First-principles data

We ran transition-state theory on rev-vdW-DF2//r2SCAN+rVV10 (no better than guessing on published processes) on the initial uptake of MoCl5 after the inhibitor aniline (100 Pa; a full layer wherever it stays) on Ru(0001) (clean) vs. a-SiO2 (4.1 OH nm⁻²) (at 10 Pa precursor) (remark: this method missed its lab check on sticking probabilities; first steps on ideal surfaces, not a film's selectivity; one patch of a glass that a learned potential made; the slab has a lower form; this approach missed its lab check on selectivity; uptake on Ru(0001) may be too high; uptake on SiO2 may be too low) and found that its log10 of the uptake rate ratio of Ru(0001) to SiO2 at 250 °C is 2.0, its log10 of the uptake rate ratio of Ru(0001) to SiO2 at 400 °C is 2.5 and its log10 of the uptake rate ratio of Ru(0001) to SiO2 at 550 °C is 2.8.